Calculated properties

* Fe3Co2Ni7 (Pmm2, no. 25): r2SCAN+rVV10 density of states within about 0.4 eV of the Fermi level 0.587 states/eV per atom, spin polarisation near the Fermi level -53.62 %, largest spin moment on one atom 3.117 μB
* SnSi4C3Ge2 (Cm, no. 8), neutral germanium-on-silicon antisite defect (site 2 of 4), 30-site supercell: WC density of states within about 0.4 eV of the Fermi level 0.125 states/eV per atom
* NbPt2Si3 (Pmc2_1, no. 26), tantalum atom occupying a niobium lattice site, 1 out of 4: optB88-vdW density of states within about 0.4 eV of the Fermi level 0.306 states/eV per atom
* ZrTi2SnTe8 (P2/m, no. 10), neutral tellurium vacancy (next to 2 Ti and 1 Zr), 24-site supercell: PBE+D3(BJ) density of states within about 0.4 eV of the Fermi level 0.453 states/eV per atom
* In2GaSeS3 (P3m1): rev-vdW-DF2 density of states within about 0.4 eV of the Fermi level 0.380 states/eV per atom
* CaCd3 (Pm-3m), neutral Cd interstitial, 32-atom cell: DFT-PBEsol density of states within about 0.4 eV of the Fermi level 0.498 states/eV per atom
* W3MoGeSi7 (Pm, no. 6), neutral silicon vacancy (site 6 of 7), 24-site supercell: DFT-r2SCAN density of states within about 0.4 eV of the Fermi level 0.363 states/eV per atom
* TiMoAl6 (P-1, no. 2): DFT-PBEsol density of states within about 0.4 eV of the Fermi level 0.329 states/eV per atom
* Zr6AlSn (Pm-3, no. 200): TPSS density of states within about 0.4 eV of the Fermi level 1.223 states/eV per atom
* CuIn2Al3O8 (P1), Hg substituting for In (site 2 of 2), 1 in 4: DFT-PBE density of states within about 0.4 eV of the Fermi level 0.130 states/eV per atom, spin polarisation near the Fermi level -84.90 %, net spin moment of the cell 1.016 μB, largest spin moment on one atom 0.365 μB
* SbVTeSe3, isolated sheet: DFT-PBE density of states within about 0.4 eV of the Fermi level 0.491 states/eV per atom, spin polarisation near the Fermi level 41.03 %, largest spin moment on one atom 1.129 μB
* carborundum (SiC) (Cm, no. 8): DFT-PBE (remark: doubtful) density of states within about 0.4 eV of the Fermi level 0.131 states/eV per atom
* SnPtSSe3 (P3m1, no. 156), chlorine atom occupying a selenium lattice site (site 1 of 3), 1 out of 12: optB88-vdW (remark: doubtful) density of states within about 0.4 eV of the Fermi level 0.224 states/eV per atom
* K2WBr5Cl (I4mm): DFT-r2SCAN (remark: doubtful) density of states within about 0.4 eV of the Fermi level 0.745 states/eV per atom
* InAl5As6 (P-3m1, no. 164), lead atom occupying an aluminum lattice site (site 2 of 3), x_Pb = 20%: DFT-r2SCAN density of states within about 0.4 eV of the Fermi level 0.307 states/eV per atom
* Ga3AsSb2 (P3m1, no. 156), neutral gallium vacancy (next to 4 Sb), 24-site supercell: DFT-PBEsol (remark: doubtful) density of states within about 0.4 eV of the Fermi level 0.296 states/eV per atom
* orthorhombic PtSi (Pnma), neutral Si-on-Pt antisite, 32-atom cell: DFT-PBE density of states within about 0.4 eV of the Fermi level 0.281 states/eV per atom
* Mg2Y Laves phase: DFT-PBE density of states within about 0.4 eV of the Fermi level 1.038 states/eV per atom
* hexagonal molybdenum monophosphide: WC density of states within about 0.4 eV of the Fermi level 0.397 states/eV per atom
* HfTi3N4 (R-3m, no. 166), lead atom occupying a titanium lattice site (site 2 of 2), 1 out of 12: DFT-PBEsol density of states within about 0.4 eV of the Fermi level 0.419 states/eV per atom
* Ti2HfCN2 (Imm2), neutral Hf vacancy, 30-atom cell: DFT-r2SCAN density of states within about 0.4 eV of the Fermi level 0.274 states/eV per atom
* IrPt3Al6 (P3m1, no. 156): DFT-PBEsol density of states within about 0.4 eV of the Fermi level 0.259 states/eV per atom
* WReO6 (P4/mmm, no. 123), vanadium atom occupying a tungsten lattice site, 1 out of 4: DFT-PBE (remark: doubtful) density of states within about 0.4 eV of the Fermi level 0.157 states/eV per atom
* LaThW2B8 (Amm2, no. 38): DFT-r2SCAN density of states within about 0.4 eV of the Fermi level 0.236 states/eV per atom, energy of mixing from ThWB4 and LaWB4 in the Cmmm structure -1.364 meV/atom